First-principles data

Within hybrid DFT (HSE06), Ag3GeF7 (space group R3m) is found to have a calculated smallest direct gap of 2.737 eV.
iodine(V) fluoride (IF5) (space group #36) (+1% equibiaxial strain in (001)) was studied in HSE06+D3, where its calculated band gap equals 6.56 eV.
TlPdF3 (space group #221) was studied in BLYP, where its Poisson's ratio (Hill average) equals 0.369, its longitudinal speed of sound in a polycrystal equals 3.516 km/s, its transverse speed of sound in a polycrystal equals 1.602 km/s and its elastic Debye temperature equals 208.8 K.
Within r2SCAN+rVV10, W3PtS6Se2 (space group #156) is found to have a density of states within about 0.4 eV of the Fermi level of 0.336 states/eV per atom.
Within LAK, CaMnWO6 (space group #149) is found to have a largest spin moment on one atom of 2.885 μB.
V3C (space group #59) was studied in optB88-vdW, where its density of states within about 0.2 eV of the Fermi level equals 0.616 states/eV per atom.
HfTa2N (space group #36) was studied in OFR2 (remark: doubtful: it includes the strain energy of another functional's geometry), where its energy of formation equals -0.83 eV per atom.
Within DFT (PBEsol), IrRh6Cd (space group #123) (constrained to the IrRh6Zn lattice) (remark: doubtful: the average over energy may be far from the value at the Fermi level itself, and can even change the other way) is found to have a density of states within about 0.2 eV of the Fermi level of 0.998 states/eV per atom.
Within DFT (PBEsol), PtSeO4 (space group #63) (at 2.5 gigapascals) (remark: doubtful: the gap is so narrow that the bands may be inverted) is found to have a mean electron mass of 0.50 electron masses.
ordered Sn0.5Ge0.5S0.5Se0.5 (space group #11) (-1% equibiaxial strain in (001)) was studied in B3LYP, where its calculated band gap equals 1.76 eV.
HfNb3In2 (space group #1) ((001) plane strained biaxially by -3%, remaining dimensions unchanged) was studied in hybrid DFT (HSE06), where its density of states within about 0.4 eV of the Fermi level equals 0.513 states/eV per atom, its energy relative to the unstrained cell equals 36.78 meV/atom and its mean in-plane stress, positive in tension equals -10.77 GPa.
Within SevenNet-0+D3(BJ) (machine-learned potential), Hf2N2Se (space group #164) is found to have an energy of formation of -1.82 eV per atom.